DFT results

DFT-r2SCAN gives NbTi2Sb (P42/mmc) a mass per unit volume of 7.15 g/cm3, a signed distance to the hull of all other phases (positive above) of 28 meV/atom, a cohesive energy of the solid of 4.98 eV atom⁻¹ and a density of states at the Fermi level of 0.81 per eV per atom.
r2SCAN+U predicts that ZrAlScO5 (P-1) (spin polarization neglected) has a mass per unit volume of 4.71 g/cm3.
r2SCAN+rVV10 gives SnPtIrSiSb (P1) a mass per unit volume of 11.33 g/cm3, a signed distance to the hull of all other phases (positive above) of 39 meV/atom, a cohesive energy of the solid of 5.51 eV atom⁻¹ and a density of states at the Fermi level of 0.24 per eV per atom.
DFT-r2SCAN predicts that B2 PdCu (Pm-3m) has a mass per unit volume of 10.67 g/cm3, a cohesive energy of the solid of 4.12 eV atom⁻¹ and a density of states at the Fermi level of 0.554 per eV per atom.
r2SCAN+U gives SrCoO2F (P4/nmm) a mass per unit volume of 4.78 g/cm3 and a signed distance to the hull of all other phases (positive above) of 85 meV/atom.
DFT-r2SCAN predicts that In3N (P63/mcm) has a mass per unit volume of 7.20 g/cm3, a signed distance to the hull of all other phases (positive above) of 270 meV/atom, a cohesive energy of the solid of 2.78 eV atom⁻¹ and a density of states at the Fermi level of 0.19 per eV per atom.
DFT-r2SCAN gives RuInMg2O6 (R3) a mass per unit volume of 5.45 g/cm3 and a cohesive energy of the solid of 4.93 eV atom⁻¹.
DFT-r2SCAN gives CoTaSi2 (Pnma) a mass per unit volume of 9.53 g/cm3, a signed distance to the hull of all other phases (positive above) of 49 meV/atom, a cohesive energy of the solid of 6.01 eV atom⁻¹ and a density of states at the Fermi level of 0.50 per eV per atom.
DFT-r2SCAN predicts that NiCo7 (Fm-3m) has a mass per unit volume of 9.09 g/cm3, a signed distance to the hull of all other phases (positive above) of 17 meV/atom, a cohesive energy of the solid of 4.71 eV atom⁻¹ and a density of states at the Fermi level of 0.77 per eV per atom.
DFT-r2SCAN predicts that Pb2Os5Na3 (P3m1) has a mass per unit volume of 10.98 g/cm3, a signed distance to the hull of all other phases (positive above) of 87 meV/atom, a cohesive energy of the solid of 4.99 eV atom⁻¹ and a density of states at the Fermi level of 0.52 per eV per atom.
r2SCAN+rVV10 gives Sc2GeSe4 (Fd-3m) a mass per unit volume of 4.45 g/cm3, a signed distance to the hull of all other phases (positive above) of 87 meV/atom and a cohesive energy of the solid of 4.71 eV atom⁻¹.
DFT-r2SCAN gives AIS (R3m) a mass per unit volume of 5.43 g/cm3, a signed distance to the hull of all other phases (positive above) of 59 meV/atom and a cohesive energy of the solid of 3.31 eV atom⁻¹. In experiments on AgInS2 (chalcopyrite, I-42d), the density is 5 g/cm³ (X-ray).